With RPBE, we obtain for the Si atom adsorbed on Si–Ta-terminated C40-TaSi2(11-20) (unreconstructed, termination with the lowest surface energy) (remark: not checked against measurements; this ideal face wouldn't be stable in equilibrium) an effective formation energy with chemical potentials set by the stoichiometric bulk crystal at 300 °C of -0.35 eV.